trigonal KBiS2 in P-3m1, (10-10) surface, slab thickness = 7.0 Å by MS1 -> electron affinity 3.33 eV
Pd6In2SnSb in Pmm2 by r²SCAN -> volume per atom 18.9 Å³ per atom
cubic MgNi4Zn in F-43m, In_Zn defect, substitution level 1/4 by DFT-LDA (remark: doubtful: it includes the strain energy of another functional's geometry) -> substitution energy -0.06 eV
monoclinic ScSb3Se4Te2 in Cm, ultrathin sheet, 1L by DFT-LDA (remark: doubtful) -> ionisation energy 5.87 eV
CaYLuO4 in Cmc21 by r²SCAN -> volume per atom 13.8 Å³ per atom
Ta2V6Pd in Immm by HSE -> formation enthalpy -0.12 eV per atom
triclinic Ta2PTe7I2 in P1, dopants far apart by rVV10 -> defect pairing energy (negative when pairing is favourable) -0.394 eV
orthorhombic TiWCoPt in Pmmm by r2SCAN+SOC -> density of states within about 0.4 eV of the Fermi energy 0.811 states/eV per atom
kotulskite (PdTe) in P63/mmc by DFT-LDA -> density of states within about 0.2 eV of the Fermi energy 0.514 states/eV per atom, ⟨vF⟩ 5.840 10⁵ m/s
orthorhombic CaPtAs in Pmc21, Hf_Ca defect (next to 4 As and 6 Pt), substitution level 1/8 by PET-OMAD-S (machine-learned potential) -> substitution energy 0.26 eV
CoSi4 in I4/mmm, Ge substituting for Si, 1 in 20 by r2SCAN+SOC -> density of states within about 0.4 eV of the Fermi energy 0.253 states/eV per atom
cubic MnCoPtAl in F-43m, (1 1 0) surface, slab thickness = 8.4 Å by GAM (remark: doubtful) -> spin polarization near the Fermi level -38.25 %
tetragonal Ta2AlO6 in P42/mnm by r²SCAN -> lattice parameter along the a axis 4.632 Å, unit-cell parameter c 8.968 Å, mass per unit volume 8.367 g/cm3, mean distance to the closest neighbouring atom 1.924 Å, minimum nearest-neighbour distance 1.876 Å
L12 Pt3Ag, Sc_Ag defect, substitution level 1/8 by OFR2 -> substitution energy -4.28 eV
cubic Hf2Pd in Fd-3m, N_i^× defect, 24 atoms per supercell by SOGGA -> density of states within about 0.4 eV of the Fermi energy 0.965 states/eV per atom
tetragonal CaMg8Rh4 in I4/mmm, Pd_Rh defect, 25% Pd-doped by GGA-PBEsol (remark: doubtful: the average over energy may be far from the value at the Fermi level itself, and can even change the other way) -> density of states within about 0.4 eV of the Fermi energy 0.466 states/eV per atom